First-principles data

Compound & Symmetry & System & Method & Remark & Result & expt. \\
\hline
Ag(111) surface & - & 4.8 Å thick layer & RPBE & - & surface energy γ 0.56 J/m^2 & Ag (Fm-3m): mean surface energy 1.14 J/m² \\
Al3GaO6 & Cm & - & DFT-PBE & - & formation energy per atom -2.70 eV atom⁻¹ & - \\
B6N3AsP2 & P31m & (10-10) surface, 13.0 Å film & DFT (LDA) & - & mean NN distance 1.641 angstrom; z_max − z_min of the slab's atomic positions 12.35 angstrom; shortest nearest-neighbor distance 1.439 angstrom & - \\
Ti2CuAl & Cmmm & neutral titanium-on-aluminum antisite defect, supercell of 32 atoms & revTPSS & - & DOS within ~0.4 eV of E_F 0.983 states/eV per atom & - \\
Pb2Ti2O5S & Amm2 & - & r2SCAN+rVV10 & - & mean atomic volume 15.0 Å³/atom & - \\
NaCl-type LiH(110) surface & - & 18.3 Å thick layer & DFT-PBEsol & - & theoretical energy gap 2.69 eV & - \\
Tl2ClBr & R-3m & - & DFT-PBEsol & without LO-TO splitting & highest Γ-point phonon frequency 128 cm^-1 & - \\
Ga4AsP3 & P-43m & - & PBE+D3(BJ) & - & highest zone-center phonon frequency of the computed cell 360.4 cm^-1; E_mix (ref. GaAs and GaP, both F-43m) 5.722 meV per atom & - \\
Pd2Ni3(001) surface & Immm & 6.6 Å thick layer & DFT-PBEsol & - & work function 4.71 eV & - \\
beta-Sn3N4(10-10) surface & - & 7.6 Å thick layer & PBE+D3 & - & theoretical energy gap 0.00 eV & bulk Sn3N4 (γ, spinel, Fd-3m): band gap 1.55 eV \\
La2NiZnSb4 & P-4m2 & neutral Zn-on-Sb antisite (site 2 of 3), 32-atom cell & DFT-PBE & - & mean radial shift ⟨Δr⟩ of the defect's first neighbours (negative if inward) -0.003 angstrom; greatest distance moved by any host atom 0.130 angstrom & - \\
Cu3In2AlO6(100) surface & C2/m & 10.1 Å thick layer & r2SCAN+rVV10 & doubtful: it includes the strain energy of another functional's geometry & surface energy γ 1.54 J/m^2 & - \\
MgZnSe2(11-20) surface & P3m1 & 8.3 Å thick layer & HSE06@PBE & - & IP 6.71 eV & - \\
Ge2SiN4 & P21/m & neutral silicon-on-germanium antisite defect (site 1 of 2), 28-site supercell, all Δμ = 0 relative to the elemental phases & DFT-r2SCAN & - & formation energy -2.55 eV & - \\
InScNBi(11-20) surface & P3m1 & 5.3 Å thick layer & PW91 & doubtful: the cells may differ in a second way, such as a distortion that only some of them made, so their differences needn't come from the stated change & DOS within ~0.2 eV of E_F 0.289 states/eV per atom & - \\
WRuO4 & Cmmm & - & DFT-PBEsol & - & mean atomic volume 10.7 Å³/atom & - \\
CoAgCu2(11-20) surface & P-6m2 & 7.8 Å thick layer & DFT-r2SCAN & - & DOS within ~0.2 eV of E_F 0.460 states/eV per atom; spin polarisation of the electronic states near the Fermi level -29.88 %; largest on-site spin moment 2.017 μ_B & - \\
CsPbBr2Cl & P4/mmm & - & PET-OMAD-S (machine-learned potential) & - & formation energy per atom -1.44 eV atom⁻¹ & - \\
Mo3CrN4(11-20) surface & P-6m2 & 4.2 Å thick layer & DFT-PBE & doubtful & work function 4.09 eV & - \\
Ta4CN2 & I4/mmm & oxygen on the nitrogen site, 25% O-doped & DFT-r2SCAN & - & DOS within ~0.4 eV of E_F 0.362 states/eV per atom & - \\
In4Ga2ScAlN8 & C2 & - & PET-MAD-S 1.6 (machine-learned potential) & - & formation energy per atom -0.62 eV atom⁻¹ & - \\
FePd4 & R-3m & chromium on the iron site, 14.3% Cr-doped & DFT-r2SCAN & - & DOS within ~0.4 eV of E_F 0.958 states/eV per atom; spin polarisation of the electronic states near the Fermi level -29.44 %; total spin magnetic moment of the cell 30.32 μ_B; largest on-site spin moment 3.309 μ_B & - \\
Li3Ga2 & R-3m & (0001) surface, 13.8 Å film & DFT (LDA) & doubtful: it includes the strain energy of another functional's geometry & surface energy γ 2.12 J/m^2 & - \\
Ga4SbAs3 & P-43m & - & SCAN & - & formation energy per atom -0.29 eV atom⁻¹ & - \\
Sr4AlGaTa2O12 & P4/m & - & HSE06@PBE & - & theoretical energy gap 4.86 eV & - \\
Ga3AlO6 & Cm & Zn substituting for Ga (site 2 of 3), 11.1% Zn & DFT-PBEsol & - & total spin magnetic moment of the cell 1 μ_B; largest on-site spin moment 0.125 μ_B & - \\
Cd2SeTe(11-20) surface & P3m1 & 4.4 Å thick layer & DFT (LDA) & - & mean NN distance 2.583 angstrom; z_max − z_min of the slab's atomic positions 2.961 angstrom; shortest nearest-neighbor distance 2.534 angstrom & - \\
Pt3NiS4(110) surface & Pmmm & 6.0 Å thick layer & SevenNet-0 (machine-learned potential) & - & surface energy γ 0.40 J/m^2 & - \\
WSiC2 & P63mc & - & DFT-PBE & - & DOS within ~0.4 eV of E_F 0.447 states/eV per atom & - \\
CoFe & - & (11-20) thin film, t ≈ 9 Å, outermost Fe atoms replaced with Mo & DFT (LDA) & doubtful & work function 4.44 eV & - \\
Sn3Si7 & R3m & Ga substituting for Sn (site 2 of 3), 1 in 12 & DFT-PBEsol & - & a 4.046 angstrom; lattice parameter c 50.13 angstrom; mean dopant-site bond length (CN = 4) 2.396 angstrom; change in average atomic volume -1.348 % & - \\
YBiSSe2 & R3m & freestanding sheet, 3 monolayers & DFT (LDA) & doubtful & work function 4.13 eV & - \\